Simulation summary

ferroelectric orthorhombic (Pca2_1) Hf0.5Zr0.5O2(111) sandwiched between short-circuited Ir(111) electrodes, 6 cation planes thick, ordered alloy, fcc Ir strained to fit the film, abrupt single-domain model, polarization counted from cubic fluorite, polarized from bottom to top, with one O vacancy just above cation plane 1 from the bottom (by its place in the cubic fluorite), on a site that is threefold in the bulk, one per 45 Å², neutral cell by r2SCAN+rVV10 (remark: not checked against measurements; includes a local reversal of the film's polarization) => energy of vacancy formation (uncorrected, O2 reservoir at 0 K) 4.56 eV
short-circuited metal-insulator-metal stack (metal: Pt(111), insulator: wurtzite Al0.67Sc0.33N(0001)), 8 cation planes thick, ordered alloy with zigzag chains of the rarer cation, fcc Pt strained to fit the film, abrupt single-domain model, polarized from bottom to top, with one N vacancy in the layer of cation plane 6 from the bottom, one per 55 Å², neutral cell by RPBE on r2SCAN+rVV10 geometries (remark: not checked against measurements) => energy of vacancy formation (uncorrected, N2 reservoir at 0 K) 3.01 eV